{"compound": "Pb3SnTe4", "space_group": "P4/mmm", "system": "(111) surface, ending in SnTe over PbTe, from the bulk band edges", "method": "r2SCAN+rVV10", "ionization energy [eV]": 4.29}
{"compound": "CaSeO3", "space_group": "P21/c", "system": "(001) surface, ending in O over Ca, from the bulk band edges", "method": "r2SCAN", "electron affinity χ [eV]": 1.17}